Simulation summary

SevenNet-l3i5 (machine-learned potential) predicts that a neutral N vacancy (next to 6 Ta) in Ta2WN3 in P-6m2 (24-atom cell, from the pure elements) has a formation enthalpy of 3.74 eV.
DFT-PBEsol gives a (100)-oriented surface of tetragonal SrLa4Pt4 in I4/m, tetragonal (film 19.1 angstroms in thickness) a work function φ of 3.06 eV.
DFT-PBEsol predicts that a (001)-oriented film of CrIr2 (~8 Å thick ({0001} of the parent hexagonal lattice)) has a calculated energy band gap of 0.00 eV.
r2SCAN+SOC gives Pt3Ag2 in P-3m1 (remark: doubtful: it includes the strain energy of another functional's geometry) an E_f of -0.03 eV per atom.
WC gives neutral antisite Sb on the In sublattice (site 6 of 6) in monoclinic In6GaP6Sb in Cm, monoclinic (42-atom supercell, elemental reference states) (remark: doubtful: it includes the strain energy of another functional's geometry) a formation enthalpy of 2.09 eV.
DFT-r2SCAN predicts that a neutral H interstitial in Mg3GaSn4 in Pmmm (32-atom cell, from the pure elements) has a formation enthalpy of 0.61 eV.
DFT-PBEsol gives a (001)-oriented surface of tetragonal Ta2MoO6 in P42/mnm, tetragonal (film 8.5 angstroms in thickness) a γ_surf of 2.24 J/m2.
DFT-PBEsol predicts that a (100)-oriented surface of orthorhombic Sr3AsBi in Pmmn, orthorhombic (film 7.2 angstroms in thickness) has an E_vac − E_VBM of 3.74 eV.
DFT-PBEsol gives MoPd5Cu2 in Fmmm (remark: doubtful: it relaxed to a cell whose proportions differ from the given one's by over 8%) a volume per atom of 13.8 Å^3/atom.
TM predicts that tetragonal HfRuNiSi2 in I-4m2, tetragonal has an electronic DOS in a window of about ±0.2 eV centered on the Fermi energy of 0.451 states/eV per atom.
DFT-PBEsol gives a Ni dopant on a Rh site in A15 Cr3Rh (1/8 substitution) a substitution energy of -0.05 eV.
DFT (LDA) predicts that the (100) surface of Ag8As in I4/mmm (8.7 Å film) has an electronic DOS in a window of about ±0.2 eV centered on the Fermi energy of 0.359 states/eV per atom.
DFT-HSE06 predicts that the (001) surface of Ti2Fe3Pt4 in C2/m (23.0 Å film) (remark: doubtful) has a work function φ of 4.17 eV.
DFT-PBEsol predicts that a (110)-oriented surface of tetragonal Hf5Ru4Zn in P4/mmm, tetragonal (film 9.1 angstroms in thickness) has an electronic DOS in a window of about ±0.2 eV centered on the Fermi energy of 0.684 states/eV per atom.
DFT-HSE06 gives a W dopant on a Mg site in bridgmanite (magnesium metasilicate) (1/8 substitution) (remark: doubtful: the cells may differ in a second way, such as a distortion that only some of them made, so their differences needn't come from the stated change) a mean dopant–neighbour distance over the 8 closest atoms of 2.252 Å.
DFT-HSE06 predicts that Mg3Al2Pb10S15 in Cm (far pair) has a calculated width of the largest electronic gap close to EF of 1.007 eV.
DFT-r2SCAN predicts that a Ge dopant on a P site in triclinic trisilver phosphate in P-1, triclinic (1/4 substitution) has a unit cell dimension a of 4.969 Å, a cell length b of 5.538 Å, a lattice constant c of 9.365 Å, a mean dopant–neighbour distance over the 4 closest atoms of 1.764 Å and a volumetric strain based on volume per atom of 0.306 %.
HISS gives a (001)-oriented surface of tetragonal Au6CuIn2 in P42/mnm, tetragonal (film 6.0 angstroms in thickness) (remark: doubtful: it includes the strain energy of another functional's geometry) a γ_surf of 1.05 J/m2.
MS-PBEl predicts that a Zn dopant on an Ag site in tetragonal BaMg2AgIn in I4mm, tetragonal (x_Zn = 11.1%) has an electronic DOS in a window of about ±0.4 eV centered on the Fermi energy of 0.670 states/eV per atom.
DFT-HSE06 predicts that Ba4Te2PS7 in P1 (close pair) (remark: doubtful: the reference from which the result counts may be unsound) has a pair interaction energy (negative = attractive) of -4.275 eV.
HISS predicts that a neutral vacancy on the Cl sublattice (2-fold site) in a sheet of LiZnCl3 (40-atom supercell) (remark: doubtful) has an E_vac − E_VBM of 6.72 eV.
HSEsol predicts that monoclinic Na2CdSiSe3S in Cm, monoclinic has a calculated energy band gap of 2.87 eV.
DFT-HSE06 predicts that trigonal Cr3Ta2NbC6 in P3m1, trigonal has a maximum local spin moment of 2.333 μ_B.
DFT (LDA) gives tetragonal Pb5SSe4 in I4/m, tetragonal (remark: doubtful: the gap is so narrow that the bands may be inverted) a CBM effective mass of 0.11 m_e.
r2SCAN+rVV10 gives a freestanding sheet of monoclinic Sb6SeTe8 in C2/m, monoclinic (1 layer thick) an E_vac − E_CBM of 4.28 eV.
rVV10 predicts that monoclinic HfSSe in C2/m, monoclinic has a hole effective mass mh* harmonically averaged over directions of 0.370 m_e.
DFT-r2SCAN gives tetragonal ZrNbW4Cr2N4 in I4mm, tetragonal a calculated density of 12.69 g/cm^3, an average nearest-neighbor distance of 2.118 Å, a unit cell dimension a of 4.313 Å, a lattice constant c of 15.18 Å, a mean bond length at the Nb site for 5-fold coordination of 2.219 Å and a mean bond length at the Zr site for 5-fold coordination of 2.197 Å.
optPBE-vdW gives a (10-10)-oriented film of Ca3RhIn3Ge2 (~13 Å thick, indexed on the ordered crystal's axes, outermost Ca replaced by Ba) an electronic DOS in a window of about ±0.2 eV centered on the Fermi energy of 0.634 states/eV per atom.
PBEsol+DMFT gives a Cr dopant on a Fe site (site 3 of 4) in rhombohedral Mn3Fe4 in R3m, rhombohedral (x_Cr = 25%) (remark: not the ground state) a maximum long-time d-shell magnetic moment in the paramagnetic phase of 3.048 μ_B and a largest instantaneous d-shell magnetic moment of 3.362 μ_B.
HISS gives a Sn dopant on an As site in orthorhombic In2Al2P3As in Fmm2, orthorhombic (1/4 substitution) a calculated width of the largest electronic gap close to EF of 0.625 eV, a net spin magnetization integrated over the cell of 1 μ_B and a maximum local spin moment of 0.166 μ_B.
DFT-r2SCAN predicts that an I dopant on a Te site in monoclinic Cd4Se3Te in Pc, monoclinic (1/4 substitution) has a calculated width of the largest electronic gap close to EF of 0.985 eV and a calculated occupied-unoccupied gap of 0.000 eV.
DFT-r2SCAN predicts that tetragonal CaYS2 in P4/mmm, tetragonal has a volume per atom of 21.8 Å^3/atom.